Computed values

triclinic YbSe$_{4}$Cl$_{6}$ [P$\bar{1}$]; r²SCAN+rVV10; formation energy from the elements: -0.96 eV per atom
orthorhombic TiAu$_{6}$Al$_{2}$ [Fmmm]; r2SCAN; Re(ε) at 633 nm: 2.7; imaginary part of the dielectric function at 633 nm: 28